When tetragonal NiPt2Pd2Fe3 [P4/nmm] (2 + 2 superlattice) is calculated with PBEsol+DMFT, the largest lasting moment of a d shell in the paramagnet is 2.764 μB and the largest instantaneous moment of a d shell is 2.923 μB.

We ran GGA-PBEsol on tetragonal Au4Ni2RuFe [P4mm] (2 + 2 superlattice) and found that its magnetic moment is 0.44 μB per atom.

We ran GGA-PBEsol on hexagonal MnB2 [P6/mmm] (remark: not the ground state) and found that its formation energy is -0.33 eV per atom. Experimentally, it has a formation enthalpy of -94.14 kJ/mol, or -0.3252 eV/atom (298 K).

We ran OFR2 on tetragonal CoFeSc4 [I422] and found that its density of states within about 0.4 eV of the Fermi level is 1.125 states/eV per atom.

We ran PET-OMat-S (machine-learned potential) on orthorhombic PtV5 [Cmmm] and found that its formation energy is -0.28 eV per atom.

When an isolated sheet of PbAt2 (two layers, parallel, At over Pb) is calculated with r2SCAN+rVV10+SOC, the calculated band gap is 0.95 eV.

We ran r²SCAN on tetragonal HgCdSe2 [P4/nmm] (2 + 2 superlattice) and found that its density is 8.315 g/cm³, its mean distance to the nearest neighbour is 2.836 Å, its lattice constant a is 4.010 Å, its lattice constant c is 11.70 Å, its mean distance from Cd to its 6 nearest neighbours is 2.843 Å and its mean distance from Hg to its 6 nearest neighbours is 2.888 Å.

When Sc2Hf4AsP [Amm2] (1 + 1 superlattice) is calculated with HSE06, the calculated band gap is 0.00 eV.

When BaLi2O2 [I41/amd] is calculated with MACE-MPA-0 (machine-learned potential), the formation energy is -2.01 eV per atom.

When tetragonal PdNb [P4/nmm] is calculated with HSE12+SOC, the calculated band gap is 0.00 eV.

When Ir2Rh4Al3Ga3 [Pmmm] (1 + 1 superlattice) is calculated with r²SCAN, the density is 11.19 g/cm³, the mean distance to the nearest neighbour is 2.587 Å, the lattice constant a is 2.996 Å, the lattice constant b is 5.984 Å, the lattice constant c is 8.994 Å and the mean distance from Ga to its 8 nearest neighbours is 2.599 Å.

We ran MGGAC on an isolated sheet of Sb2SSe2 (two layers, parallel, Se over Se) and found that its electron affinity is 4.68 eV.

We ran r²SCAN on rhombohedral EuKO2 [R-3m] and found that its largest spin moment on one atom is 5.926 μB.

When ZrTa2NiSi4 [Pm] is calculated with GGA-PBEsol, the density of states within about 0.4 eV of the Fermi level is 0.371 states/eV per atom.

We ran N12-SX on trigonal ZnMnSr2O2SeS [P3m1] (1 + 1 superlattice) (remark: doubtful: the result may have an error that comes from the set-up or the analysis) and found that its onset of strong absorption (10 per μm) is 4.308 eV.

When orthorhombic CuPdPtCo2Si [Pmm2] (3 + 3 superlattice) is calculated with GGA-PBEsol, the magnetic moment is 0.41 μB per atom.

When orthorhombic RuTa3 [Cmcm] is calculated with GGA-PBEsol, the calculated band gap is 0.00 eV.

When monoclinic Al2Si2SbP [Pc] (2 + 2 superlattice) is calculated with PET-MAD-S 1.6 (machine-learned potential), the bulk modulus is 70 GPa.

When tetragonal Rh2MoTa [P4/mmm] (3 + 3 superlattice) is calculated with GGA-PBEsol, the volume is 14.8 Å³ per atom.

When orthorhombic CdMgRbCsSb2 [Pmm2] (1 + 1 superlattice) is calculated with PET-OMAD-S (machine-learned potential), the volume is 34.1 Å³ per atom.

When trigonal Mg2CaSe3 [P-3m1] is calculated with r²SCAN, the formation energy is -1.73 eV per atom.

We ran r²SCAN on orthorhombic Y2Si3Ge3 [Amm2] (1 + 1 superlattice) and found that its mean distance from Si to its 2 nearest neighbours is 2.514 Å.

When cubic W2Ta [Fd-3m] is calculated with GGA-PBEsol, the density of states within about 0.4 eV of the Fermi level is 0.906 states/eV per atom.

When orthorhombic Ru2ZrSiGe [Pmmn] (2 + 2 superlattice) is calculated with PET-OMAD-S (machine-learned potential), the bulk modulus is 175 GPa.